Calculated properties

gas-phase dissociation n-C3F7OCH3 → n-C3F7 + OCH3, parent molecule: heptafluoropropyl methyl ether by ωB97M-V//ωB97X-D3(BJ) (remark: not checked against measurements) → BDE at 0 K 4.25 eV